NiTi(PO4)2 [C2/m], element: O, face: (0 0 1) by r²SCAN+U → E_f(V_O) at the surface 4.34 eV
bismuth rhenium oxide BiReO5 [P-1] by r²SCAN+rVV10 → V/N 16.6 Å³ per atom
potassium cadmium telluride K2Cd3Te4 [C2/c] by r²SCAN+rVV10 → V/N 35.1 Å³ per atom
BaCaAlTaO6 [F-43m] by G0W0 with spin-orbit coupling → calculated bandgap energy 5.74 eV
scandium telluride Sc2Te [C2/m] by r²SCAN+rVV10 → formation energy -0.73 eV/atom
Ba2As2O7 [P-1] by HSE → n-type Fermi surface complexity factor N_v*K* from HSE06 1, HSE06 electron effective mass along the lightest direction 0.45 m_e, HSE06 electron effective mass along the heaviest direction 0.53 m_e, smallest HSE06 direct gap between the first and second conduction bands near the band edge 0.80 eV, assured HSE06 conduction-band complexity factor 1, assured electron DOS mass m_de calculated with the HSE06 hybrid functional 0.48 m_e
silver magnesium indium sulfide AgMg2InS4 [Pmn21] by derived from HSE06, and from the study of doping limits (r²SCAN, against HSE06's band edges) → width of the Fermi-level window between the doping limits 1.27 eV
TbYPt6 [Fm-3m] by r²SCAN+rVV10 → formation energy -1.07 eV/atom
vanadium cobalt silicide VCo3Si6 [P-4c2] by r²SCAN → V/N 12.3 Å³ per atom
intermetallic MnNi2 [C2/m] by r²SCAN → bulk modulus 174 GPa
Tl6Cd2Br3Cl7 [Cm], (20-1) surface by r²SCAN+rVV10 → specific surface energy 0.28 J/m2
Gd8Si8O27 [P1] by r²SCAN → formation energy -3.38 eV/atom